Computed values

When the etch step *AlCl2 + HCl(g) → *AlCl2-Cl + H (on 1 Cl) (HCl splitting its H-Cl bond; once the site has reacted with 2 HCl) on bare α-Al₂O₃(1-102) slab (1.22 nm² supercell) is calculated with r2SCAN+rVV10, the E_HOMO − E_vac of the slab before reaction is -6.93 eV, the slab conduction band minimum (CBM) including surface states, relative to vacuum, before reaction is -2.11 eV and the difference in outward supercell dipole between the transition state and the starting surface (TS minus surface) is -0.11 e Å.

When the etch step (*NH)(*O)Si(OH)2 + H2O(g) → (*O)Si(OH)3 + *NH2 (H2O breaking the Si-N back bond, with a neighbouring group of the surface as the proton's relay; once the site has reacted with 1 H2O) on a-Si₂N₂O (1.7 NH₂ nm⁻², 3.4 OH nm⁻², 3.4 NH nm⁻²) (reacting Si initially has nearest neighbors O at 1.62, 1.63 and 1.66 Å and N at 1.71 Å and loses its bond to the one at 1.71 Å, 1.18 nm² cell) is calculated with r2SCAN+rVV10 (remark: one patch of a glass that a learned potential made; one site of one small amorphous model; the surface is metastable, as it has a lower form), the E_HOMO − E_vac of the slab before reaction is -5.32 eV and the slab conduction band minimum (CBM) including surface states, relative to vacuum, before reaction is -0.92 eV.

When the reaction O-GaMe2* + AcOH → O-GaMe(OAc)* + CH4 (co-reactant's ligand exchange; following O-H* + GaMe3 → O-GaMe2* + CH4; the grafted Ga is bonded to one O and one OH of the surface) on α-cristobalite SiO2(101) with 4.9 single silanols per nm² (1.63 nm² cell) is calculated with r2SCAN+rVV10, the E_HOMO − E_vac of the slab before the reaction step is -6.75 eV, the lowest unoccupied orbital energy of the unreacted slab on the vacuum scale is -1.49 eV and the transition-state shift in the cell's outward dipole with respect to the surface before the reaction step is 0.45 e Å.